[r2SCAN+rVV10] orthorhombic Hf₀.₅Zr₀.₅O₂ (Pbcn, nonpolar) doped with 12.5 cation% Al and 6.25 anion% F, σ = 0, single SQS configuration, Hf₁₄Zr₁₄Al₄O₆₀F₄: effective coordination number of Al = 5.6, mean bond length of Al = 1.898 Å, effective coordination number of Hf = 5.8, mean bond length of Hf = 2.084 Å, effective coordination number of Zr = 6.5, mean bond length of Zr = 2.141 Å
[r2SCAN+rVV10] aluminum- and molybdenum-doped TiO₂ anatase (2 Al and 1 Mo in place of titanium in 8 formula units), minimum-energy configuration among those examined, no residual stress, sp. gr. Cm (remark: not checked against measurements): effective coordination number of Al = 5.9, largest displacement of Al from its ideal site = 0.05 Å, mean bond length of Mo = 1.903 Å, shortest bond of Mo = 1.878 Å, effective coordination number of Mo = 5.9, largest displacement of Mo from its ideal site = 0.07 Å
[r2SCAN+rVV10] zinc blende phase of AlN with 2.08% of the cations and 2.08% of the N atoms removed to form compensating vacancies, supercell of Al₄₇N₄₇, σij = 0 for all components: effective coordination number of Al = 3.9, mean bond length of Al = 1.885 Å, effective coordination number of N = 3.9, mean bond length of N = 1.885 Å
[r2SCAN+rVV10] Al₀.₆₇Sc₀.₃₃N in the sodium chloride structure with Be occupying 12.5% of the cation positions and 4.17% of the N positions left vacant to balance the charge, σ = 0, single SQS configuration, Al₂₆Sc₁₆Be₆N₄₆: effective coordination number of Al = 5.4, mean bond length of Al = 2.040 Å, effective coordination number of Sc = 5.7, mean bond length of Sc = 2.167 Å, effective coordination number of Be = 3.0, mean bond length of Be = 1.723 Å
[r2SCAN+rVV10] wurtzite-structure Al₀.₇₅Sc₀.₂₅N with 8.33% of its cation sites occupied by B, (0001) film, in-plane biaxial strain 0%, a single quasi-random Al₃₂Sc₁₂B₄N₄₈ configuration: effective coordination number of Al = 3.9, mean bond length of Al = 1.897 Å, effective coordination number of B = 2.9, mean bond length of B = 1.507 Å, effective coordination number of Sc = 4.0, mean bond length of Sc = 2.073 Å
[r2SCAN+rVV10] wurtzite-structure Al₀.₇₅Sc₀.₂₅N with 16.7% of its cation sites occupied by Ga, (0001) film, in-plane biaxial strain +2%, a single quasi-random Al₂₈Sc₁₂Ga₈N₄₈ configuration: effective coordination number of Al = 4.0, mean bond length of Al = 1.916 Å, effective coordination number of Ga = 4.0, mean bond length of Ga = 1.971 Å, effective coordination number of Sc = 4.0, mean bond length of Sc = 2.095 Å
[r2SCAN+rVV10] wurtzite-structure Al₀.₆₇Sc₀.₃₃N with 8.33% of its cation sites occupied by La, (0001) film, in-plane biaxial strain 0%, a single quasi-random Al₂₈Sc₁₆La₄N₄₈ configuration: effective coordination number of Al = 4.0, mean bond length of Al = 1.918 Å, effective coordination number of Sc = 4.0, mean bond length of Sc = 2.095 Å, effective coordination number of La = 4.0, mean bond length of La = 2.339 Å
[r2SCAN+rVV10] tetragonal (P42/nmc) HfO₂ co-doped with Al on 6.25% and Ti on 3.12% of the cation sites, with compensating vacancies on 1.56% of the O sites, σ = 0, single SQS configuration, Hf₂₉Al₂TiO₆₃ (remark: the tetragonal cell is distorted, and is tetragonal only on average): effective coordination number of Al = 4.1, mean bond length of Al = 1.794 Å, effective coordination number of Hf = 6.6, mean bond length of Hf = 2.129 Å, effective coordination number of Ti = 5.1, mean bond length of Ti = 1.922 Å